rhombohedral PdCo3GeSi3 [R3] (-1% biaxial strain in the (0001) plane) was studied in GGA-PBE, where its calculated band gap equals 0.0 eV.
Within GGA-PBE, 3R-ScCuO2 (+2.4% uniaxial strain along [0001]) is found to have an energy relative to the unstrained cell of 6.523 meV/atom.
Within PET-OMat-S (machine-learned potential), cubic Pd2AgCu [Fm-3m] is found to have a formation energy of 0.0 eV per atom.
Ge5SSeTe3 [Cm] (+2% uniaxial strain along [010]) was studied in LDA (remark: doubtful: the gap is so narrow that the bands may be inverted), where its electron effective mass equals 0.15 electron masses.
Within PET-OMat-S (machine-learned potential), orthorhombic ordered GaP0.25As0.5Sb0.25 [Amm2] is found to have an elastic Debye temperature of 307.8 K.
Within WC, cubic LiIrAl2 [Fm-3m] is found to have a density of states within about 0.2 eV of the Fermi level of 0.388 states/eV per atom and a mean Fermi velocity of 7.802 10⁵ m/s.
Within r²SCAN, rhombohedral NaY2FeO6 [R-3] (+3% uniaxial strain along [0001]) is found to have a calculated band gap of 1.3 eV.
trigonal Zn3SSeTe [P3m1] (-1% biaxial strain in the (0001) plane) was studied in MACE-MPA-0 (machine-learned potential), where its volume equals 24 Å³ per atom.
hexagonal HfC (hafnium monocarbide) [P6_3mc] (started as P63mc (form 1)) was studied in HSE06@PBE, where its calculated band gap equals 1.5 eV.
Rb2Ni3PbF12 [R-3m] was studied in PBE+U, where its volume equals 17 Å³ per atom.
Ga2SeS [P-6m2] was studied in r²SCAN+rVV10, where its calculated band gap equals 1.6 eV.
Within LDA, WC-type tantalum arsenide is found to have a density of states within about 0.2 eV of the Fermi level of 0.143 states/eV per atom.